Calculated properties

When a Zn atom (bonded to 4 O; 3.17 Å from the defect) at an O vacancy (charge +2; the missing O was bonded to 2 Ga and 1 Zn; nearest metals Ga at 1.9 Å, Ga at 2.0 Å, Zn at 2.7 Å, Zn at 2.8 Å and Zn at 3.2 Å) in amorphous InGaZnO4 (cooled at 3 K/ps) is calculated with HSE06 on r2SCAN geometries (remark: such values missed their lab check; a learned potential made the glass), the nuclear quadrupole coupling constant C_Q of ⁶⁷Zn is -18.9 MHz.